Simulation summary

We ran GFN1-xTB (tight binding) on Al4PAs2Sb in Pm (+2.4% uniaxial strain along [001], other dimensions held) and found that its total energy per atom referenced to zero strain is 4.102 meV/atom and its σ (uniaxial, tension positive) is 2.333 GPa.

When Mo2SSe3 in P-3m1 (P-3m1 ordering, 20% unlike pairs) is calculated with LDA (remark: doubtful: it includes the strain energy of another functional's geometry), the formation energy per atom is -0.78 eV/atom.

We ran PBE+D3(BJ) on SnCsClI2 in Pmmm and found that its calculated minimum direct band gap is 1.811 eV.

When LaAu3SiAl in P2/m (-4.5% [100] uniaxial strain) is calculated with PET-MAD-S 1.6 (machine-learned potential), the total energy per atom referenced to zero strain is 14.42 meV/atom and the σ (uniaxial, tension positive) is -5.419 GPa.